GaAs (gallium arsenide) [F-43m], F_i at the 90° Ga-core Shockley partial, Burgers vector 1/6⟨112⟩, line along ⟨110⟩, glide plane (111), core structure: glide set, with the double-period reconstruction, one defect per 16.0 Å of line / r2SCAN meta-GGA / d_min(F–X) in bulk, X = any neighboring atom, charge state -1: 2.30 Å / q_Löwdin(F), bulk, defect charge -1: -0.52 e